Simulation summary

Calculations on the (010) surface of GaAl4As2Sb3 [Cm] (4.2 Å film) with HSE yield an electron affinity (EA) of 3.6 eV. With HISS, we obtain for the (100) surface of Cu2SiSe3 [Cmc21] (11.5 Å film) an electron affinity (EA) of 3.4 eV. With r2SCAN+D3(BJ)+SOC, we obtain for the (001) surface of SnGe2 [I41/amd] (9.0 Å film, hydrogen-capped) an electron affinity (EA) of 4.0 eV. Calculations on the (001) surface of Mn2CuAs2O8 [P-1] (18.5 Å film) with r2SCAN+rVV10 yield an electron affinity (EA) of 5.7 eV. Calculations on a sheet of PtPd2Te3Se3 [R3] (1 layer) with LDA (remark: doubtful) yield an electron affinity (EA) of 4.2 eV. With r²SCAN, we obtain for the (110) surface of Rb2NaCrF6 [Fm-3m] (11.9 Å film) an electron affinity (EA) of 2.4 eV. With rSCAN, we obtain for S_{Se}^{0} in a sheet of SnSSe (24-atom cell) an electron affinity (EA) of 5.3 eV. With r²SCAN, we obtain for the (0001) surface of alpha-quartz SiO2 [P3221] (7.3 Å film) an electron affinity (EA) of 4.4 eV. Experiment gives SiO2 (amorphous) an electron affinity of 0.9 eV (298 K). With rVV10, we obtain for a sheet of At [Cmce] (3 layers) an electron affinity (EA) of 5.2 eV. Calculations on the (10-10) surface of Cs2SrMnBr6 [P-3m1] (6.7 Å film) with GGA-PBEsol yield an electron affinity (EA) of 2.9 eV. Calculations on a neutral S-on-Br antisite in a sheet of ZrS2Br2 (30-atom cell) with GGA-PBEsol (remark: doubtful) yield an electron affinity (EA) of 5.8 eV. Calculations on the (11-20) surface of In3GaAs4 [P3m1] (4.2 Å film) with HSE yield an electron affinity (EA) of 3.3 eV.